First-principles data

Crystal; Symmetry; System; Functional; Remark; Result; lab value
cubic Ga2MoNaF6; Fm-3m; -; sX-LDA; -; largest on-site spin moment 2.672 μB; -
rhombohedral NiBaTe2O8; R-3; spins up-up-down; hybrid DFT (HSE06); -; "largest on-site spin moment 1.690 μB; magnetic energy difference E − E(FM start) 0.578 meV per Ni atom"; -
cubic RuCaBaBO6; F-43m; -; SCAN; not the ground state; largest on-site spin moment 1.776 μB; -
monoclinic MnBa2P2O8; C2/m; +1.6% biaxial strain in the (001) plane, other dimensions held; hybrid DFT (HSE06); -; "largest on-site spin moment 4.376 μB; strain-induced change in total energy 4.246 meV/atom; average in-plane stress (tensile positive) 2.460 GPa"; -
Ag2CoSnS4; I-4; -0.5% biaxial strain in the (001) plane; HSEsol; -; largest on-site spin moment 2.504 μB; -
VCoSb; F-43m; spins parallel; DFT (r2SCAN); -; largest on-site spin moment 1.557 μB; -
RbNiF3; Pm-3m; on the lattice of KNiF3; DFT (r2SCAN); -; largest on-site spin moment 1.699 μB; -
monoclinic FeScNa2O4; P2/m; -; DFT (PBEsol); -; largest on-site spin moment 3.970 μB; -
rhombohedral GaCrCo2O6; R3; -1.6% biaxial strain in the (0001) plane; HSE03; -; "largest on-site spin moment 2.808 μB; median of the energy distribution of optical transitions 4.223 eV"; -
cubic MnCsCl3; Pm-3m; -; hybrid DFT (HSE06); -; largest on-site spin moment 4.528 μB; -
hexagonal Sn2CoMn; P6/mmm; spins parallel; PBEsol+SOC; -; "largest on-site spin moment 2.157 μB; max. abs. orbital moment on a single atom 0.023 μB"; -
tetragonal FeRb2F5; P4/mmm; -; LDA+U; -; largest on-site spin moment 4.268 μB; FeRb2F5 (Pnma): ordered moment = 3.4 μB (for Fe, extrapolated to low temperature, non-collinear, neutron diffraction)